Computed values

compound & space group & case & functional & remark & ⁷³Ge principal hyperfine coupling constant of smallest magnitude [MHz] & germanium-73 hyperfine tensor eigenvalue with the middle absolute value [MHz] & largest-magnitude principal value of the ⁷³Ge hyperfine tensor [MHz] \\
\hline
zinc-blende SiGe & F-43m, #216 & Pd atom occupying a Si lattice site, an ordered alloy, charge +1, spin 1/2, about C3v symmetry, nucleus: Ge with 4 Si at 2.40 Å, 3.86 Å from the atom with the most spin, mean of 3 alike & HSE06 hybrid DFT & sensitive to the k-mesh; the isotropic part lacks core polarization & -6.23 & -6.46 & -12.2 \\
argutite (GeO2) & - & N–N defect pair (N_O–N_O), charge +1, spin 1/2, about C1 symmetry, nucleus: Ge with 5 O at 1.87 to 1.89 Å and 1 N at 2.08 Å, 3.11 Å from the atom with the most spin & HSE06 hybrid DFT & this charge is never the stable one; the isotropic part lacks core polarization & -20.3 & -20.5 & -26.0 \\
Ge & - & C–N defect pair (C_Ge–N_Ge), at the measured lattice, charge 0, spin 1/2, about C3v symmetry, nucleus: Ge with 1 C at 1.99 Å and 3 Ge at 2.47 to 2.50 Å, 1.99 Å from the atom with the most spin, mean of 3 alike & HSE06 hybrid DFT & the isotropic part lacks core polarization & 12.2 & 13.5 & 14.0 \\
GaN & - & Ge–Mn defect pair (Ge_Ga–Mn_Ga), charge 0, spin 5/2, about C1 symmetry, nucleus: Ge with 4 N at 1.83 to 1.89 Å, part of the defect, 3.21 Å from the atom with the most spin & HSE06 hybrid DFT & the isotropic part lacks core polarization & -1.62 & -1.73 & -1.91 \\
alpha-Al2O3 & R-3c & Ca on Al's site next to Ge on Al's site, charge +2, spin 1, about C1 symmetry, nucleus: Ge with 6 O at 1.87 to 1.93 Å, part of the defect, 5.3 Å from the atom with the most spin & HSE06 hybrid DFT & the isotropic part lacks core polarization & 0.09 & 0.12 & 0.15 \\